iridium (Ir) (Fm$\bar{3}$m), (111) cleavage through a layer of substitutional Ni on Ir sites, 3.91 Ni atoms/nm² (1 per 4 primitive surface cells), charge-neutral supercell, cleaved between atomic layers 2.22 Å apart by RPBE on rescaled r2SCAN geometries (remark: the same calculation in r2SCAN missed its lab check; may be of another magnetic state) → change in the relaxed work of separation per Ni atom (its segregation energy from the crystal to the new surface, negative if it embrittles) -0.03 eV, relative change in the relaxed work of separation (from the pure crystal's) -0.4 %